[r2SCAN+rVV10] MgH2Te2 (P-3m1, no. 164): average volume per atom = 23.3 Å³ per atom
[a photodiode's simulation (drift-diffusion, with HSE06's gap and AMSET on r2SCAN's bands)] AgAsO3 (R-3), wavelength: 355, thickness: 2000, diameter: 80, bias: 5, gap: HSE06, bands: semilocal: photodiode cut-off frequency = 3.48 GHz, QE at 355 nm = 99 %, bandwidth-efficiency product = 3.45 GHz, J_sat = 298.9 A/cm²
[r2SCAN meta-GGA] ZnAl3SiN5 (P222_1, no. 17): bulk modulus = 214 GPa
[MPB, on r2SCAN with the gap of HSE06] TlBiO2 (C2/c, no. 15): minimum center-to-center spacing of two waveguides at a wavelength of 633 nm = 761 nm
[r2SCAN meta-GGA] TiTa4W4Sn (R3m): density = 15.77 g/cm3, formation energy ΔEcp relative to the most competing phases = 83 meV per atom, cohesive energy per atom = 7.24 eV/atom, density of states at the Fermi level = 0.75 per eV per atom
[HSE06 hybrid DFT] ScRhTe (F-43m, no. 216): heat of formation = -1.36 eV/atom
[HSEsol] Rb4LiSn8TeI3Br8Cl8 (P1, no. 1): density = 4.04 g/cm3
[strained cells' levels (r2SCAN, without spin-orbit coupling)] ZnAs (Pbca), temperature: 300, bands: hse06, carriers: electrons, doping: 19: electron deformation potential = 2.6 eV
[r2SCAN meta-GGA] CaYMgSi2 (Pnma, no. 62): average volume per atom = 22.5 Å³ per atom
[r2SCAN+rVV10] CsW2(NO2)F14(01-1) surface (P-1, no. 2) (remark: perhaps lowered by a distortion): surface energy γ = 0.18 J/m^2
[r2SCAN meta-GGA] In2P12N21 (C2/m, no. 12): average volume per atom = 12.6 Å³ per atom
[DFT (PBEsol)] antiperovskite Ca3AuN: heat of formation = -0.78 eV/atom
[r2SCAN meta-GGA] magnesium orthotellurate (R-3, no. 148): net magnetization = 0.00 Bohr magnetons per atom
[HSE06 hybrid DFT] LiCu2VS4 (P222): theoretical band gap Eg = 2.03 eV
[r2SCAN+rVV10] Sc2O (Pn-3m, no. 224): bulk modulus = 99 GPa
[r2SCAN meta-GGA] Mg5Ga3 (I4/mcm, no. 140): heat of formation = -0.12 eV/atom
[r2SCAN+rVV10] 2H-molybdenum ditelluride (P6_3/mmc, no. 194): lattice thermal conductivity along the most conductive direction at 300 K (BTE, r2SCAN) = 26.13 W/(m K)
[r2SCAN meta-GGA] TlScSe2(0001) surface (P6_3/mmc, no. 194): ionisation energy = 3.99 eV
[r2SCAN+rVV10, from the optical spectrum] KBaBi2O6 (Fm-3m, no. 225): free-carrier plasma frequency ωp = 4.01 eV
[r2SCAN meta-GGA] LiBaGaP2 (I-4m2, no. 119): heat of formation = -0.96 eV/atom
[r2SCAN meta-GGA] Ta2NbRe2(103) surface (I4/mmm, no. 139): surface energy γ = 3.44 J/m^2
[r2SCAN meta-GGA] Cs4Al2O4(O2) (C2), (100) surface: surface energy γ = 0.12 J/m^2
[r2SCAN meta-GGA] rock-salt lutetium monotelluride: bulk modulus = 72 GPa
[r2SCAN meta-GGA] Co2AlSi2 (P3m1, no. 156): G = 120 GPa, modulus of elasticity in tension = 299 GPa
[r2SCAN meta-GGA] silicon carbide (Pbca, no. 61): heat of formation = -0.21 eV/atom; vs observed: SiC (cubic, beta, F-43m): formation enthalpy = -0.338 eV/atom (298.15 K)
[HSE06 with spin-orbit coupling where it matters, averaged at 300 K, over all directions] AlBP2 (I-42d, no. 122): HSE06 mean hole effective mass mh* = 0.53 mₑ
[r2SCAN meta-GGA] CaGaC3(0001) surface (R-3m, no. 166): surface energy γ = 0.55 J/m^2
[r2SCAN meta-GGA] YScZr2N4 (P4/mmm, no. 123): density = 6.20 g/cm3, formation energy ΔEcp relative to the most competing phases = 40 meV per atom, cohesive energy per atom = 6.83 eV/atom, density of states at the Fermi level = 0.21 per eV per atom
[HSE06 hybrid DFT] Hg2SiTe4 (I-4, no. 82): theoretical minimum direct band gap = 1.26 eV
[r2SCAN+U] Ba3Mn7O10 (Pmmm, no. 47): bulk modulus = 117 GPa
[r2SCAN+rVV10] ordered Cs0.5K0.5InSb4(10-2) surface (C2, no. 5): surface energy γ = 0.45 J/m^2
[Boltzmann equation in PET-MAD, on a structure that the potential relaxed and DFT didn't] Ba5Sn2Te2O15 (P-3m1, no. 164), temperature: 300: relative coherence contribution to the lattice thermal conductivity at 300 K (BTE, machine-learned potential) = 13.16 %, 4ph share of the total scattering rate of heat-carrying phonons at 300 K (phonon BTE with an ML potential) = 7.1 %, phonon mean-free-path at a normalised accumulated thermal conductivity of 0.5 at 300 K (Peierls–Boltzmann equation, ML interatomic potential) = 21.1 nm, a-axis lattice thermal conductivity at 300 K (BTE, machine-learned potential) = 3.38 W/(m K), phononic thermal conductivity κph parallel to the crystallographic b axis at 300 K from the BTE with a machine learning potential (MLP) = 3.38 W/(m K), phonon thermal conductivity along the c axis at 300 K from the BTE with an ML potential = 1.81 W/(m K)